Simulation summary

Crystal; Theory; Remark; Log10 of the high-pressure rate constant in s⁻¹ (200 °C); Log10 of the high-pressure rate constant in s⁻¹ (300 °C); Log10 of the high-pressure rate constant in s⁻¹ (400 °C)
gas-phase reaction AlCl2(OEt) → AlCl2(OH) + C2H4; transition-state theory on ωB97M(2)//PBE0-D3(BJ); not checked against measurements; -15.7; -10.7; -7.1